At the optB88-vdW//r2SCAN+rVV10 level, MoO2Cl2 adsorbed on a full inhibitor layer of bis(dimethylamino)dimethylsilane (bound by SiMe2(NMe2)2 + H* → SiC4H12N* + C2H7N; 1.8 per nm²), less one molecule per cell, on a-Al2O3 with an OH site density of 7.2 sites/nm² (slab cell with a surface area of 1.11 nm²) (remark: not checked against measurements; includes a rearrangement of the surface; one patch of a glass that a learned potential made; the slab has a lower form) shows a molecular adsorption energy (negative if bound) of -1.39 eV.